Calculated properties

Al(Me-amd)(C2H5) adsorbed on Al/Cu-terminated η2-CuAl(001) (axes b < c < a), Me-amd: N,N'-dimethylacetamidinate / rev-vdW-DF2 / nearest-neighbour Al_ads–Cu_surf distance: 2.41 angstrom / shortest bond from adsorbate Al to surface Al: 2.88 angstrom / nearest-neighbour N_ads–Al_surf distance: 1.99 angstrom / nearest-neighbour C_ads–Al_surf distance: 2.08 angstrom / length of the longest Al-C bond within the adsorbed species: 2.52 angstrom / r_max(C–C), adsorbate-internal bonds: 1.54 angstrom